Simulation summary

Within mBEEF, AlGa₃Sc₂N₆(100) in C2/m (9.1 Å slab) is found to have a CBM depth below vacuum of 2.96 eV. The Pb_Sc defect in a sheet of Sc₂Se₃ (scandium sesquiselenide) (1/14 substitution) was studied in DFT-PBEsol (remark: doubtful), where its CBM depth below vacuum equals 6.04 eV. Within MVS, Ta₄SiSe₈(001) in F4̄3m (10.3 Å slab) is found to have a CBM depth below vacuum of 4.12 eV. Within HSE12s, YBa₂O₃F(100) in P4/nmm (6.5 Å slab) is found to have a CBM depth below vacuum of 1.07 eV. Within DFT (r2SCAN), CoLaC₂(110) in Amm2 (11.8 Å slab) is found to have a CBM depth below vacuum of 2.81 eV. A nanosheet of WFeO₄Cl in P4/nmm (2-layer-thick film) was studied in vdW-DF-cx (remark: not the ground state), where its CBM depth below vacuum equals 6.62 eV. The (001) surface of RbLiBr2 in Immm (7.7 Å film) was studied in HSE12s, where its CBM depth below vacuum equals 2.05 eV. Within hybrid DFT (HSE06), the (010) surface of Cu2SnS3 in Imm2 (17.1 Å film) is found to have a CBM depth below vacuum of 4.66 eV.